Calculations on rhombohedral potassium copper arsenide K3Cu3As2 (R-3m) (calculated at 300 K) with r2SCAN yield a median mean free path Λ of thermal energy carriers of 9.3 nm, a median velocity of the phonons responsible for heat conduction of 2.1 km s⁻¹ and a median lifetime of heat-carrying phonons of 4.0 ps.
With r2SCAN, we obtain for tetragonal Ga1 O6 Ru1 Sb1 (P4_2nm) (calculated at 600 K) a median mean free path Λ of thermal energy carriers of 34 nm, a median velocity of the phonons responsible for heat conduction of 3.9 km s⁻¹ and a median lifetime of heat-carrying phonons of 7.2 ps.